Computed values

## trigonal Ti2SnS6 [No. 164]
rVV10 results
polycrystalline shear modulus in the Voigt-Reuss-Hill approximation: 23.99 GPa
Hill-averaged Young's modulus: 60.06 GPa
C11: 133.1 GPa
C12: 31.86 GPa
C13: 13.67 GPa

## hexagonal K2HfH6 [No. 189], +1.5% biaxial strain in the (0001) plane
rSCAN results
ΔE vs. the undeformed cell: 0.777 meV/atom
mean in-plane normal stress in the tension-positive convention: 1.371 GPa

## rhombohedral IGZO (InGaZnO4) [No. 160], -3% biaxial strain in the (11-20) plane
r²SCAN results
lattice parameter a: 3.275 Å
lattice parameter c: 25.03 Å
volumetric mass density: 6.524 g/cm³
average nearest-neighbour interatomic distance: 1.956 Å
shortest center-to-vertex distance in the In coordination polyhedron: 2.141 Å
longest In bond length in the first coordination shell: 2.203 Å
observed: InGaZnO4 (amorphous): density 5.9 g/cm³ (film, X-ray reflectivity)

## rhombohedral B4N2PAs [No. 160], -1.5% uniaxial strain along [0001], other dimensions held
GFN1-xTB (tight binding) results
ΔE vs. the undeformed cell: 3.775 meV/atom
σ_uniaxial (tensile > 0): -8.824 GPa

## rhombohedral SrHfF6 [No. 166]
r2SCAN+D3(BJ)-ATM results
ΔEf: -4.12 eV atom⁻¹

## Zr4CuGaC2 [P-6m2], on the lattice of Ti4CuGaC2
GGA-PBEsol results
mean density of states in a window of roughly ±0.2 eV centred on EF: 0.466 states/eV per atom

## tetragonal LaNiAl3 [No. 107]
GGA-PBEsol results
mean density of states in a window of roughly ±0.2 eV centred on EF: 0.583 states/eV per atom
polycrystalline shear modulus in the Voigt-Reuss-Hill approximation: 50.23 GPa
Hill-averaged Young's modulus: 127.4 GPa
C11: 163.2 GPa
C12: 38.68 GPa
C13: 70.15 GPa

## monoclinic TlInSe2O6F2 [No. 6]
GGA-PBEsol results
remark: doubtful: the cell and its end members may not have kept one structure
E_mix (ref. InSeO3F and TlSeO3F, both P21/m): 6.239 meV/atom